Simulation summary

chalcopyrite InLiSe2 (space group I-42d, tetragonal) / r²SCAN / magnetic moment per atom 0.00 Bohr magnetons per atom
Li2PdAl (space group F-43m) / GGA-PBEsol / density 4.45 g cm⁻³ / energy relative to competing phases 5 meV/atom / Fermi-level density of states 0.37 per eV per atom
tetragonal Zn5TeSe4(100) surface (space group I-4, tetragonal) / DFT-LDA / surface formation energy 0.62 J/m²
orthorhombic OsLuTm (space group Pnma, orthorhombic) / r²SCAN / density 13.29 g cm⁻³ / energy relative to competing phases 13 meV/atom / Fermi-level density of states 0.23 per eV per atom
rhombohedral Cr15Ta16O88S (space group R3m, rhombohedral) / HSE / computed fundamental gap including spin–orbit effects 3.09 eV
DyMg4O(BO3)3 (space group Cm) / r²SCAN+rVV10 (remark: 4f levels left out) / computed band gap 4.87 eV
orthorhombic AgKTe (space group Pnma, orthorhombic) / r²SCAN+rVV10 / mean atomic volume 28.4 Å³ per atom
tetragonal ZnCdGe2P4 (space group I-4, tetragonal) / HSE / computed band gap 1.84 eV
U2Os3Al (space group R-3m) / r²SCAN / density 17.19 g cm⁻³ / energy relative to competing phases 9 meV/atom / E_coh per atom 6.78 eV atom⁻¹ / Fermi-level density of states 1.14 per eV per atom
orthorhombic Sc4TlSe3(201) surface (space group Cmmm, orthorhombic) / r²SCAN / surface formation energy 0.58 J/m²
orthorhombic BaO3 (space group Aea2, orthorhombic) / r²SCAN / ΔE_f -1.47 eV atom⁻¹
tetragonal Mn2CoO4 (space group I4_1/amd, tetragonal) / r²SCAN+U / density 5.07 g cm⁻³ / energy relative to competing phases -28 meV/atom
tetragonal ZnTl2GeTe4 (space group I-42m, tetragonal) / HSE06 with spin-orbit coupling where it matters, averaged at 300 K, over all directions / HSE06 mean hole effective mass m_h* 0.57 mₑ
Si24Se47S (space group P1) / rev-vdW-DF2 / mean atomic volume 27.7 Å³ per atom
Rb24Pb7SbF48 (space group P1) / r²SCAN (remark: the magnetic order is undecided) / largest local moment 0.17 μ_B / net magnetization 0.01 T / E(lowest non-FM order) − E(FM) -1 meV per magnetic atom
LaRh2Zn4 (space group P42/mnm), (100) surface / RPBE / adsorption energy of atomic nitrogen at the GGA-RPBE level 0.59 eV
triclinic Sm2As4O9 (space group P-1, triclinic), F substitutional on O / the study of a defect in HSE06 (with r²SCAN's lattice and size correction) (remark: 4f levels left out) / E_C − E_D (HSE06) 2.06 eV / acceptor transition level of the defect above the valence band maximum (HSE06) 3.07 eV / HSE06-calculated depth ΔE of the deepest defect level from the closer of E_c and E_v 2.06 eV
tetragonal BeCu2SiTe4(100) surface (space group I-4, tetragonal) / the study of adsorption in HSE06 (starting from r²SCAN+rVV10's structures) / energy of oxygen adsorption with the Heyd–Scuseria–Ernzerhof (HSE06) functional -0.92 eV / energy of sulfur adsorption with the Heyd–Scuseria–Ernzerhof (HSE06) functional -1.52 eV / oxygen adsorption energy minus sulfur adsorption energy with the HSE06 hybrid functional 0.597 eV
cubic GaY (space group Pm-3m, cubic) / r²SCAN / magnetic moment per atom 0.00 Bohr magnetons per atom
orthorhombic RbMoO6As(131) surface (space group Fddd, orthorhombic) / r²SCAN (remark: perhaps lowered by a distortion) / surface formation energy 0.41 J/m²
rhombohedral KLi3FeC6O12 (space group R-3c, rhombohedral) / r²SCAN+U / ΔE_f -1.67 eV atom⁻¹
LiCa4Ga (space group F-43m) / r²SCAN / ΔE_f -0.20 eV atom⁻¹
tetragonal NiCoTi2 (space group P4/mmm, tetragonal) / GGA-PBEsol / mean atomic volume 12.9 Å³ per atom
monoclinic Hf4DyN6(10-1) surface (space group C2/m, monoclinic) / r²SCAN / surface formation energy 1.05 J/m²